Calculated properties

Crystal	Space group	Functional	Remark	Excess enthalpy over a mechanical mixture of Cmmm Ni₃O₄ and Cmmm Pd₃O₄ [meV/atom]
Ni₂PdO₄	Cmmm	optB86b-vdW+U	not the ground state; doubtful: it includes the strain energy of another functional's geometry	-499.2